DFT results

formula, space group, theory, enthalpy of formation [eV per atom]
Hf2TiC3, Immm, PET-OMAD-S (machine-learned potential), -0.94